Relaxed structures from a DFT study of these cases:
- an O vacancy with added H near the interface of HfO2/SiO2 on Si(001) (model 2)
- an O vacancy near the interface of HfO2/SiO2 on Si(001) (model 2)

They can include metastable forms and reference structures, such as a clean host or a free molecule. Learned potentials proposed many of the starting structures, and made any amorphous part.

A periodic cell (H5Hf33O129Si122, charge +1), relaxed in r2SCAN:
289
Lattice="10.8885 0 0 0 10.8885 0 -0.2638 -0.329 39.0348" pbc="T T T"
O 2.733 8.04 0.242
O 7.946 7.963 0.182
O 2.659 2.553 0.336
Si 9.015 9.155 0.543
Si 7.344 1.606 0.63
Si 1.64 6.868 0.581
Si 1.568 1.4 0.72
Si 8.964 3.415 0.713
Si 6.836 6.857 0.67
Si 3.838 9.161 0.725
Si 3.741 3.689 0.777
Si 10.766 7.997 1.722
Si 5.453 2.498 1.843
Si 10.763 2.503 1.946
Si 8.019 5.212 1.902
Si 2.61 5.285 2.05
Si 2.662 10.7 2.023
Si 8.082 10.733 2.029
Si 5.359 8.005 2.07
Si 9.454 6.61 3.192
Si 1.21 9.309 3.249
Si 4.082 1.175 3.3
Si 1.2 3.913 3.329
Si 6.685 3.888 3.314
Si 9.51 1.119 3.378
Si 4.013 6.599 3.39
Si 6.69 9.405 3.388
Si 2.652 2.543 4.624
Si 8.102 7.972 4.62
Si 8.086 2.52 4.652
Si 5.352 5.22 4.719
Si 10.753 5.281 4.67
Si 2.593 7.977 4.651
Si 10.831 10.644 4.716
Si 5.336 10.722 4.753
Si 1.315 1.158 6.011
Si 9.417 3.892 6.032
Si 1.255 6.615 6.028
Si 6.735 6.611 6.011
Si 3.95 9.327 6.044
Si 9.437 9.306 6.049
Si 6.732 1.188 6.057
Si 3.976 3.878 6.06
Si 5.368 2.536 7.414
Si 10.815 2.517 7.357
Si 2.612 5.258 7.396
Si 8.065 5.252 7.395
Si 5.34 7.952 7.371
Si 10.797 7.955 7.41
Si 2.622 10.692 7.416
Si 8.072 10.686 7.398
Si 4.007 1.156 8.745
Si 9.447 1.169 8.739
Si 1.262 3.882 8.745
Si 6.705 9.302 8.738
Si 6.718 3.909 8.785
Si 3.98 6.608 8.771
Si 9.43 6.594 8.758
Si 1.257 9.323 8.775
Si 2.652 2.531 10.081
Si 8.129 2.563 10.121
Si 5.336 5.25 10.146
Si 10.771 5.224 10.111
Si 8.062 7.941 10.114
Si 5.354 10.667 10.086
Si 10.747 10.657 10.114
Si 2.622 7.973 10.151
Si 6.751 1.147 11.381
Si 1.254 1.162 11.37
Si 3.996 3.86 11.5
Si 1.215 6.583 11.47
Si 6.72 6.592 11.509
Si 4.011 9.343 11.498
Si 9.387 9.291 11.511
Si 9.463 3.918 11.569
Si 0.017 2.504 12.819
Si 5.434 2.454 12.774
Si 2.58 5.229 12.814
Si 2.58 10.74 12.754
Si 8.027 10.713 12.821
Si 10.719 7.895 12.879
Si 5.403 7.994 12.862
Si 8.034 5.249 12.957
Si 9.492 1.145 14.1
Si 3.953 1.21 14.103
Si 3.994 6.587 14.103
Si 1.257 9.322 14.078
Si 6.718 3.75 14.276
Si 1.345 3.822 14.284
Si 6.648 9.456 14.291
Si 9.326 6.639 14.41
Si 4.953 4.865 15.332
Si 3.397 3.079 15.438
Si 2.782 8.128 15.361
Si 10.674 10.524 15.419
Si 10.493 4.861 15.462
Si 4.858 10.481 15.536
Si 8.368 2.557 15.572
Si 8.274 8.491 15.679
O 3.849 9.243 15.928
O 9.396 3.76 15.993
O 9.538 9.478 16.028
H 0.435 0.279 16.597
O 2.01 7.438 16.625
H 5.241 5.215 16.756
O 0.357 5.3 16.826
O 5.077 0.3 17.015
O 8.055 1.686 16.959
O 3.891 2.658 16.991
O 7.526 8.528 17.193
Si 1.134 6.472 17.552
Si 4.67 1.596 17.916
O -0.008 7.369 18.268
Si 7.636 1.276 18.471
Si 7.709 9.465 18.512
O 2.139 5.672 18.56
O 6.115 1.864 18.677
O 3.805 7.581 19.123
O 3.577 1.503 19.151
O 8.945 8.851 19.368
O 6.35 8.482 19.517
O 4.393 10.098 19.529
O 8.674 1.852 19.58
H 6.645 7.541 19.641
Si 10.315 7.986 19.635
Si 3.039 6.266 19.738
Si 4.705 8.609 19.968
Si 3.669 0.42 20.316
O 4.221 5.323 20.274
O 0.568 8.831 20.333
O 10.392 3.835 20.554
O 9.856 6.704 20.603
O 6.773 6.091 20.75
Si 9.652 2.385 20.829
O 1.981 6.607 20.94
O 2.267 -0.11 20.984
O -0.097 1.197 21.02
Si 5.461 5.283 21.312
O 4.261 8.404 21.503
O 4.56 0.854 21.576
O 5.708 3.743 21.671
O 6.946 10.536 21.703
Hf 0.236 5.251 21.824
Hf 1.907 8.545 21.793
Hf 8.291 6.781 21.896
Si 1.056 0.584 21.96
O 8.782 2.449 22.202
O 9.104 8.713 22.218
Si 5.703 0.336 22.555
O 6.834 8.075 22.726
Si 7.725 9.471 22.673
O 0.675 10.07 22.728
O 5.128 5.883 22.832
O 9.256 5.444 22.89
O 1.731 1.611 22.956
O 0.042 3.691 23.02
O 0.551 7.423 23.004
O 2.032 5.087 23.125
O 6.15 1.595 23.475
Hf 5.456 3.611 23.622
O 2.914 8.271 23.586
Hf 4.921 7.806 23.707
O 5.419 10.1 23.725
Hf 9.166 3.352 23.945
O 8.23 10.207 24.015
Hf 1.666 3.247 24.129
Hf 10.368 8.949 24.108
O 3.726 2.862 24.293
O 7.249 4.045 24.278
Hf 1.952 6.615 24.5
O 8.936 7.79 24.985
Hf 6.731 0.425 25.247
O -0.092 2.457 25.211
O 3.824 6.578 25.188
O 8.297 1.911 25.292
O 0.645 5.265 25.341
O 6.155 7.552 25.337
O 0.128 10.319 25.459
O 0.648 7.877 25.637
O 5.25 4.379 25.843
O 9.123 4.521 25.932
O 2.086 3.402 26.141
Hf 9.97 6.389 26.139
O 5.864 1.961 26.171
Hf 9.838 0.884 26.309
Hf 3.939 2.707 26.424
Hf 7.202 3.627 26.41
O 5.753 10.046 26.46
O 8.251 10.499 26.529
Hf 7.464 8.587 26.551
Hf 5.172 6.278 26.78
Hf 0.259 3.761 27.037
O 3.315 0.914 27.172
Hf 1.266 9.517 27.216
O 3.126 8.729 27.292
O 6.866 5.261 27.534
O 8.955 7.568 27.509
O 9.751 2.385 27.688
O 0.069 0.109 27.91
O -0.129 5.61 27.865
O 6.208 7.777 27.904
O 3.818 6.111 28.24
Hf 4.539 10.073 28.159
O 7.267 2.819 28.305
O 3.883 3.394 28.325
O 1.139 2.739 28.524
O 0.76 8.1 28.513
Hf 2.841 1.735 29.14
O 6.475 10.076 29.104
Hf 2.732 7.617 29.248
O 2.366 10.257 29.152
Hf 9.93 7.159 29.325
O 4.653 0.846 29.358
Hf 10.486 1.421 29.464
Hf 7.185 4.502 29.537
O 8.618 0.74 29.596
Hf 6.626 1.28 29.556
O 8.901 5.452 29.739
O 4.412 8.585 29.689
Hf 4.115 4.667 30.007
O 5.906 5.994 29.995
Hf 6.355 8.084 29.985
O 8.504 8.387 30.122
O 5.685 3.17 30.261
O 1.437 1.258 30.51
O 2.701 5.968 30.504
O 2.92 3.175 30.815
O 10.493 10.445 30.783
O -0.151 6.473 31.016
O 1.868 8.231 31.044
O 10.474 2.864 31.053
Hf 1.623 10.202 31.185
Hf 8.516 10.312 31.241
O 7.862 3.83 31.375
O 7.056 1.117 31.489
Hf 9.712 4.744 31.583
O 6.743 9.261 31.685
Hf 1.375 2.72 32.032
O 3.383 10.434 32.029
O 4.938 4.699 32.134
Hf 6.168 2.859 32.326
Hf 1.575 6.548 32.251
O 0.83 4.6 32.472
O 5.473 7.385 32.487
O 1.114 0.717 32.902
O 4.767 1.574 32.925
Si 4.785 6.005 33.114
Si 6.191 8.723 33.123
O 8.863 10.342 33.208
Si 4.194 0.121 33.292
O 9.02 5.417 33.281
O 3.233 6.311 33.323
O 0.608 7.625 33.588
O 5.244 9.856 33.771
O 7.42 8.421 34.137
O 6.614 3.36 34.164
Si 1.654 0.911 34.42
O 1.579 2.611 34.361
O 5.653 5.8 34.449
O 3.142 0.339 34.547
Si 8.561 9.534 34.584
Si 9.258 5.17 34.852
O 10.195 3.828 34.983
Si 0.062 7.662 35.095
Si 6.423 4.577 35.188
O 9.928 8.917 35.211
Si 0.803 3.571 35.517
O 10.065 6.378 35.521
O 0.738 0.394 35.627
O 1.644 4.906 35.735
O 7.893 5.019 35.691
O 7.898 10.386 35.807
O 1.356 7.553 36.102
O 5.487 4.271 36.464
Si 1.939 6.167 36.738
O 0.73 2.661 36.849
O 3.555 6.175 36.926
Si 0.221 1.122 36.995
O 9.51 1.074 37.089
Si 8.341 -0.036 37.29
Si 4.686 5.171 37.537
O 7.108 0.656 38.107
O 1.145 5.864 38.134
O 8.982 9.626 38.161
O 0.85 0.439 38.307
H 9.075 3.476 38.362
O 3.937 4.082 38.443
O 5.761 6.032 38.38
H 4.206 9.425 38.552

A periodic cell (H5Hf33O129Si122, charge +1), relaxed in r2SCAN:
289
Lattice="10.8885 0 0 0 10.8885 0 -0.2638 -0.329 39.0348" pbc="T T T"
O 7.951 7.981 0.194
O 2.664 2.572 0.349
O 2.741 8.06 0.253
Si 7.355 1.625 0.635
Si 1.649 6.886 0.589
Si 9.021 9.172 0.553
Si 1.574 1.417 0.727
Si 8.972 3.435 0.72
Si 6.838 6.876 0.674
Si 3.844 9.182 0.735
Si 3.745 3.709 0.792
Si 10.775 8.016 1.732
Si 5.461 2.519 1.852
Si 8.024 5.233 1.909
Si 10.769 2.524 1.954
Si 2.669 10.721 2.034
Si 8.09 10.754 2.039
Si 2.615 5.306 2.066
Si 5.365 8.026 2.079
Si 9.459 6.633 3.201
Si 4.089 1.199 3.31
Si 1.203 3.935 3.341
Si 6.691 3.911 3.323
Si 1.216 9.332 3.26
Si 9.515 1.142 3.389
Si 4.019 6.624 3.402
Si 6.696 9.429 3.397
Si 2.659 2.568 4.635
Si 8.109 7.998 4.63
Si 8.094 2.546 4.664
Si 5.36 5.245 4.73
Si 10.758 5.305 4.682
Si 2.6 8.003 4.664
Si 10.838 10.67 4.727
Si 5.344 10.748 4.764
Si 1.321 1.186 6.023
Si 9.423 3.919 6.045
Si 1.261 6.642 6.039
Si 6.742 6.639 6.023
Si 6.738 1.215 6.069
Si 3.982 3.906 6.072
Si 9.444 9.333 6.061
Si 3.958 9.355 6.057
Si 10.823 2.547 7.371
Si 5.374 2.565 7.426
Si 2.62 5.287 7.409
Si 8.073 5.283 7.409
Si 5.349 7.982 7.384
Si 10.806 7.983 7.421
Si 2.631 10.723 7.429
Si 8.082 10.715 7.411
Si 4.014 1.189 8.762
Si 9.455 1.199 8.754
Si 1.268 3.914 8.76
Si 6.723 3.942 8.796
Si 3.987 6.641 8.783
Si 9.438 6.626 8.772
Si 6.715 9.333 8.753
Si 1.265 9.354 8.786
Si 2.66 2.567 10.098
Si 8.134 2.597 10.131
Si 10.78 5.259 10.127
Si 8.075 7.976 10.131
Si 5.363 10.699 10.1
Si 10.758 10.687 10.128
Si 5.344 5.286 10.159
Si 2.63 8.008 10.164
Si 1.264 1.192 11.385
Si 6.759 1.183 11.394
Si 4.002 3.902 11.517
Si 1.221 6.624 11.486
Si 6.73 6.628 11.522
Si 9.402 9.324 11.533
Si 4.022 9.376 11.513
Si 9.465 3.952 11.581
Si 0.014 2.532 12.826
Si 5.443 2.495 12.784
Si 2.59 5.281 12.832
Si 2.594 10.775 12.771
Si 8.041 10.754 12.835
Si 10.731 7.929 12.91
Si 5.417 8.032 12.879
Si 8.041 5.288 12.973
Si 9.497 1.182 14.129
Si 3.965 1.255 14.118
Si 4.01 6.635 14.131
Si 1.278 9.362 14.103
Si 6.72 3.79 14.29
Si 1.328 3.867 14.275
Si 6.672 9.493 14.303
Si 9.321 6.677 14.436
Si 3.364 3.129 15.423
Si 4.951 4.894 15.355
Si 2.821 8.194 15.393
Si 10.687 10.558 15.44
Si 10.482 4.891 15.478
Si 4.902 10.539 15.547
Si 8.357 2.594 15.595
Si 8.279 8.533 15.717
O 9.398 3.782 16.036
O 3.878 9.325 15.966
O 9.555 9.509 16.037
H 0.441 0.319 16.62
O 2.062 7.489 16.649
H 5.232 5.218 16.785
O 0.396 5.341 16.803
O 5.158 0.397 17.038
O 7.965 1.723 16.978
O 3.793 2.688 17.011
O 7.511 8.575 17.199
Si 1.161 6.514 17.547
Si 4.552 1.613 17.903
O 0.003 7.422 18.215
Si 7.75 1.115 18.463
O 2.152 5.692 18.541
Si 7.609 9.375 18.616
O 6.078 1.924 18.766
O 4.056 7.394 19.083
O 3.553 1.484 19.176
O 8.962 8.876 19.37
O 4.047 9.941 19.375
O 6.363 8.799 19.529
O 8.666 1.843 19.581
H 6.002 2.385 19.629
Si 10.329 8.006 19.601
Si 3.119 6.215 19.705
Si 4.787 8.592 19.881
Si 3.599 0.301 20.267
O 4.167 5.125 20.253
O 0.589 8.831 20.312
O 10.397 3.808 20.538
O 9.898 6.685 20.525
O 6.766 5.869 20.727
Si 9.654 2.376 20.84
O 2.071 6.629 20.898
O 2.229 -0.109 21.031
O -0.123 1.17 21.046
Si 5.435 5.129 21.261
O 4.643 0.69 21.418
O 4.286 8.419 21.432
O 5.658 3.565 21.602
Hf 8.255 6.723 21.722
Hf 1.952 8.526 21.746
O 7.015 10.505 21.737
Hf 0.227 5.25 21.812
Si 1.018 0.556 22.003
O 8.745 2.44 22.183
O 9.109 8.655 22.224
Si 5.701 0.23 22.522
O 6.824 7.979 22.645
Si 7.718 9.374 22.679
O 0.659 10.028 22.74
O 9.218 5.446 22.797
O 5.098 5.731 22.785
O 1.688 1.586 22.996
O 0.006 3.69 23.015
O 0.57 7.369 22.957
O 2.015 5.053 23.082
O 6.066 1.511 23.45
O 2.929 8.216 23.539
Hf 5.427 3.559 23.585
Hf 4.926 7.734 23.635
O 5.384 9.993 23.67
Hf 9.138 3.328 23.936
Hf 1.628 3.241 24.133
Hf 10.37 8.868 24.068
O 8.144 10.059 24.08
O 7.215 3.988 24.25
O 3.696 2.861 24.288
Hf 1.956 6.576 24.462
O 8.941 7.718 24.972
O 3.824 6.527 25.15
Hf 6.7 0.392 25.234
O -0.121 2.427 25.199
O 8.281 1.863 25.258
O 0.651 5.209 25.312
O 6.142 7.527 25.28
O 0.077 10.249 25.448
O 0.654 7.817 25.601
O 5.239 4.367 25.835
O 9.097 4.49 25.895
O 5.841 1.949 26.134
O 2.061 3.35 26.145
Hf 9.978 6.341 26.123
Hf 9.82 0.839 26.298
Hf 3.935 2.728 26.409
Hf 7.179 3.603 26.393
O 5.724 10.032 26.434
Hf 7.501 8.557 26.461
O 8.226 10.487 26.55
Hf 5.169 6.281 26.756
Hf 0.236 3.71 27.031
O 3.345 0.949 27.228
O 3.121 8.75 27.228
Hf 1.235 9.45 27.194
O 6.851 5.236 27.52
O 8.964 7.54 27.479
O 9.737 2.338 27.68
O -0.155 5.548 27.849
O 6.258 7.766 27.84
O 0.082 0.079 27.893
Hf 4.511 10.096 28.133
O 3.833 6.167 28.24
O 7.241 2.792 28.286
O 3.889 3.463 28.309
O 1.123 2.728 28.53
O 0.747 8.015 28.471
O 6.472 10.099 29.066
Hf 2.891 1.845 29.157
O 2.328 10.062 29.166
Hf 9.928 7.119 29.305
Hf 2.728 7.684 29.264
O 4.618 0.82 29.417
Hf 10.51 1.384 29.458
Hf 7.179 4.482 29.517
O 8.617 0.758 29.629
Hf 6.611 1.264 29.564
O 8.896 5.42 29.729
O 4.454 8.594 29.652
Hf 6.402 8.108 29.897
Hf 4.135 4.747 30.004
O 5.939 6.017 29.984
O 8.543 8.407 30.076
O 5.663 3.18 30.25
O 1.502 1.238 30.487
O 2.72 6.015 30.516
O 2.912 3.243 30.799
O 10.503 10.467 30.789
O 10.497 2.831 31.048
O -0.158 6.432 31.003
O 1.825 8.215 31.07
Hf 1.633 10.184 31.187
Hf 8.525 10.311 31.248
O 7.857 3.792 31.356
O 7.016 1.095 31.501
Hf 9.708 4.705 31.572
O 6.778 9.197 31.664
Hf 1.395 2.713 32.026
O 3.388 10.378 32.045
O 4.951 4.735 32.125
Hf 6.144 2.865 32.312
Hf 1.558 6.525 32.258
O 0.817 4.576 32.478
O 5.391 7.421 32.572
O 1.135 0.723 32.902
O 4.683 1.616 32.863
Si 4.757 6.008 33.148
Si 6.19 8.735 33.119
O 8.862 10.343 33.215
Si 4.196 0.139 33.272
O 9.013 5.376 33.273
O 3.192 6.249 33.358
O 0.584 7.605 33.587
O 5.317 9.942 33.742
O 7.413 8.424 34.143
O 6.572 3.329 34.167
Si 1.674 0.913 34.422
O 1.596 2.612 34.368
O 3.162 0.34 34.547
O 5.633 5.773 34.473
Si 8.554 9.533 34.59
Si 9.253 5.145 34.845
O 10.202 3.813 34.989
Si 0.044 7.648 35.095
Si 6.408 4.548 35.196
O 9.92 8.91 35.219
Si 0.812 3.567 35.52
O 10.043 6.365 35.515
O 0.759 0.393 35.632
O 1.642 4.906 35.747
O 7.888 4.977 35.682
O 7.9 10.39 35.816
O 1.339 7.547 36.103
O 5.491 4.26 36.492
Si 1.939 6.17 36.74
O 0.745 2.661 36.855
O 3.557 6.183 36.925
Si 0.236 1.123 36.996
O 9.524 1.078 37.089
Si 8.35 -0.026 37.294
Si 4.688 5.184 37.544
O 7.122 0.673 38.115
O 1.156 5.876 38.147
O 8.99 9.64 38.172
O 0.859 0.448 38.318
H 9.085 3.494 38.369
O 5.763 6.054 38.384
O 3.933 4.112 38.465
H 4.212 9.447 38.564

A periodic cell (H5Hf33O129Si122, charge +1), relaxed in HSE06:
289
Lattice="10.8885 0 0 0 10.8885 0 -0.2638 -0.329 39.0348" pbc="T T T"
O 7.952 7.981 0.211
O 2.729 8.073 0.278
O 2.665 2.578 0.372
Si 1.644 6.896 0.609
Si 9.017 9.174 0.566
Si 1.575 1.427 0.741
Si 7.354 1.628 0.652
Si 8.966 3.437 0.739
Si 6.835 6.881 0.68
Si 3.837 9.191 0.745
Si 3.746 3.713 0.809
Si 10.77 8.024 1.743
Si 5.462 2.522 1.861
Si 8.02 5.239 1.914
Si 10.768 2.53 1.964
Si 2.666 10.728 2.044
Si 8.089 10.757 2.048
Si 2.615 5.314 2.075
Si 5.362 8.033 2.081
Si 9.457 6.638 3.199
Si 4.089 1.205 3.311
Si 1.202 3.942 3.342
Si 6.689 3.918 3.324
Si 1.211 9.34 3.263
Si 9.515 1.147 3.392
Si 4.019 6.632 3.405
Si 6.692 9.433 3.399
Si 2.659 2.576 4.627
Si 8.108 8.002 4.621
Si 8.092 2.555 4.656
Si 5.359 5.252 4.727
Si 10.756 5.314 4.673
Si 2.598 8.012 4.658
Si 10.836 10.676 4.727
Si 5.342 10.755 4.76
Si 1.324 1.194 6.01
Si 9.423 3.929 6.03
Si 1.258 6.648 6.026
Si 6.745 6.644 6.011
Si 3.955 9.364 6.046
Si 6.736 1.226 6.056
Si 3.981 3.911 6.061
Si 9.439 9.335 6.051
Si 10.824 2.557 7.345
Si 5.371 2.571 7.413
Si 2.619 5.295 7.388
Si 8.075 5.288 7.393
Si 5.353 7.992 7.359
Si 10.803 7.986 7.406
Si 2.63 10.733 7.414
Si 8.077 10.724 7.388
Si 4.011 1.196 8.749
Si 9.458 1.206 8.716
Si 1.268 3.92 8.732
Si 3.993 6.651 8.747
Si 6.706 9.35 8.729
Si 6.728 3.944 8.773
Si 9.434 6.633 8.757
Si 1.264 9.36 8.759
Si 2.653 2.576 10.075
Si 8.133 2.582 10.096
Si 5.352 5.301 10.115
Si 10.783 5.26 10.097
Si 2.644 8.021 10.121
Si 8.073 8.005 10.098
Si 5.351 10.701 10.088
Si 10.756 10.701 10.088
Si 1.264 1.185 11.355
Si 6.763 1.17 11.374
Si 1.242 6.638 11.424
Si 4.013 3.92 11.464
Si 9.468 3.931 11.528
Si 6.714 6.669 11.472
Si 4.005 9.383 11.506
Si 9.398 9.359 11.495
Si 5.435 2.502 12.725
Si 2.576 -0.108 12.771
Si 0.003 2.503 12.792
Si 2.613 5.304 12.768
Si 10.772 7.974 12.816
Si 8.017 10.737 12.843
Si 8.054 5.315 12.853
Si 5.402 8.044 12.871
Si 9.48 1.163 14.129
Si 3.982 1.258 14.08
Si 3.981 6.661 14.119
Si 1.246 9.379 14.121
Si 1.374 3.854 14.16
Si 6.7 3.871 14.157
Si 9.379 6.692 14.256
Si 6.659 9.463 14.336
Si 4.937 4.898 15.297
Si 10.582 4.969 15.299
Si 8.379 2.771 15.407
Si 3.353 3.128 15.371
Si 2.805 8.22 15.418
Si 10.585 10.492 15.48
Si 8.281 8.341 15.632
Si 4.896 10.575 15.562
O 9.437 3.926 15.832
O 3.863 9.361 15.963
O 9.456 9.416 16.038
O 0.503 5.353 16.635
H 0.316 0.226 16.682
H 5.267 5.197 16.722
O 2.071 7.515 16.69
O 7.999 2.145 16.936
O 5.136 0.505 16.997
O 3.665 2.718 16.974
O 7.601 7.924 17.091
Si 1.199 6.458 17.524
Si 4.562 1.745 17.873
O -0.008 7.242 18.247
H 7.382 10.163 18.289
Si 7.553 2.22 18.428
O 2.137 5.585 18.528
Si 7.498 8.707 18.512
O 5.985 2.333 18.589
O 3.66 7.542 19.095
O 3.605 1.485 19.158
O 6.225 8.219 19.415
O 8.817 8.422 19.409
O 4.321 10.004 19.428
O 8.599 2.211 19.58
Si 10.309 7.799 19.635
Si 3.023 6.189 19.719
Si 4.696 8.504 19.873
O 4.248 5.293 20.225
Si 3.651 0.314 20.25
O 0.518 8.719 20.307
O 10.497 3.843 20.569
O 9.942 6.533 20.635
O 2.207 -0.141 20.885
Si 9.702 2.476 20.897
O 6.849 5.692 20.866
O 1.975 6.503 20.94
O 10.713 1.172 20.984
Si 5.408 5.135 21.343
O 4.217 8.362 21.426
O 4.539 0.689 21.527
O 5.455 3.572 21.706
Hf 1.922 8.478 21.735
O 6.939 10.42 21.679
Hf 8.273 6.66 21.812
Si 1.017 0.534 21.891
Hf 0.283 5.257 21.901
O 8.759 2.487 22.198
O 9.099 8.624 22.23
Si 5.68 0.188 22.515
O 6.824 7.948 22.667
Si 7.7 9.35 22.653
O 0.669 10.013 22.663
O 5.07 5.802 22.822
O 1.683 1.563 22.889
O 9.262 5.43 22.928
O 0.029 3.642 23.034
O 0.563 7.355 22.998
O 2.038 5.019 23.184
O 6.116 1.46 23.426
O 2.905 8.179 23.529
Hf 5.418 3.449 23.65
Hf 4.917 7.725 23.667
O 5.393 9.966 23.684
Hf 9.155 3.364 23.973
O 8.154 10.099 24.01
Hf 1.64 3.162 24.128
Hf 10.36 8.889 24.064
O 3.682 2.748 24.327
O 7.208 3.978 24.263
Hf 1.954 6.576 24.519
O 8.943 7.759 24.996
Hf 6.725 0.384 25.22
O -0.103 2.424 25.225
O 3.812 6.572 25.211
O 8.29 1.87 25.279
O 6.147 7.511 25.317
O 0.617 5.238 25.359
O 0.087 10.271 25.43
O 0.641 7.839 25.628
O 5.212 4.365 25.853
O 9.085 4.486 25.918
O 5.828 1.971 26.049
O 2.069 3.379 26.14
Hf 9.956 6.353 26.14
Hf 9.826 0.842 26.307
Hf 3.925 2.726 26.439
Hf 7.168 3.601 26.396
Hf 7.479 8.554 26.496
O 5.742 10.049 26.454
O 8.242 10.47 26.509
Hf 5.16 6.277 26.789
Hf 0.242 3.72 27.042
O 3.105 8.774 27.247
Hf 1.215 9.434 27.202
O 3.354 0.958 27.267
O 6.838 5.223 27.536
O 8.948 7.542 27.504
O 9.747 2.339 27.694
O 0.067 0.064 27.897
O -0.189 5.546 27.868
O 6.24 7.764 27.87
Hf 4.506 10.098 28.149
O 7.21 2.776 28.287
O 3.885 3.475 28.341
O 3.819 6.18 28.273
O 1.135 2.709 28.528
O 0.741 8.001 28.487
O 6.473 10.096 29.085
Hf 2.902 1.864 29.195
O 2.314 10.04 29.202
Hf 9.917 7.11 29.323
Hf 2.717 7.703 29.295
O 4.619 0.815 29.435
Hf 10.513 1.38 29.467
Hf 7.169 4.472 29.529
O 8.617 0.757 29.647
Hf 6.611 1.256 29.585
O 4.453 8.602 29.667
O 8.873 5.427 29.763
Hf 6.396 8.11 29.921
Hf 4.13 4.762 30.035
O 5.936 6.008 29.999
O 8.534 8.405 30.101
O 5.66 3.179 30.273
O 1.501 1.242 30.505
O 2.717 6.03 30.543
O 2.904 3.252 30.825
O 10.499 10.48 30.812
O 10.497 2.837 31.049
O -0.165 6.421 31.019
O 1.807 8.219 31.103
Hf 1.625 10.188 31.21
Hf 8.522 10.311 31.271
O 7.852 3.781 31.366
O 7.022 1.093 31.519
Hf 9.697 4.702 31.59
O 6.772 9.194 31.691
Hf 1.381 2.716 32.041
O 4.952 4.737 32.145
O 3.37 10.387 32.08
Hf 6.147 2.861 32.333
Hf 1.549 6.522 32.278
O 0.801 4.573 32.494
O 5.391 7.417 32.602
O 1.135 0.742 32.928
O 4.697 1.604 32.885
Si 6.181 8.735 33.145
Si 4.752 6.006 33.169
O 8.857 10.335 33.236
Si 4.19 0.14 33.3
O 9.005 5.357 33.297
O 3.189 6.242 33.369
O 0.577 7.592 33.615
O 5.297 9.931 33.765
O 6.563 3.326 34.19
O 7.4 8.432 34.171
Si 1.673 0.928 34.447
O 1.589 2.621 34.397
O 5.623 5.765 34.494
O 3.161 0.359 34.573
Si 8.547 9.532 34.61
Si 9.243 5.138 34.868
O 10.196 3.814 35.021
Si 0.031 7.64 35.116
Si 6.399 4.543 35.215
O 9.91 8.902 35.234
Si 0.804 3.568 35.548
O 10.027 6.362 35.536
O 0.76 0.4 35.652
O 7.878 4.969 35.701
O 1.631 4.905 35.781
O 7.901 10.394 35.836
O 1.324 7.541 36.126
O 5.483 4.262 36.51
Si 1.928 6.171 36.766
O 0.736 2.66 36.879
Si 0.234 1.123 37.015
O 3.544 6.181 36.951
O 9.525 1.073 37.111
Si 8.347 -0.024 37.312
Si 4.684 5.188 37.56
O 7.123 0.678 38.134
O 1.147 5.886 38.172
O 8.982 9.642 38.19
O 0.861 0.455 38.337
H 9.076 3.493 38.388
O 5.758 6.061 38.394
O 3.944 4.117 38.489
H 4.198 9.454 38.57
